Compound  Space group  Case  Functional  Remark  Result
SnGe2Si3N8  Pm  external pressure of 15 GPa  r2SCAN  -  lowest optical phonon at the zone centre (negative if imaginary) 70.24 cm⁻¹; mean electronic relative permittivity 4.624; long-wavelength refractive index (mean over directions) 2.150
ZrNbSi2  Pmmm  -  PET-OMAD-S (machine-learned potential)  without LO-TO splitting  highest zone-center phonon 398 cm⁻¹
Sn3Si4C3Ge4  R3m  external pressure of 4 GPa  rVV10  -  density of states within about 0.4 eV of the Fermi level 0.297 states/eV per atom
TlGaAlSb3  P3m1  -  PET-MAD-S 1.6 (machine-learned potential)  -  elastic constant C44 19.08 GPa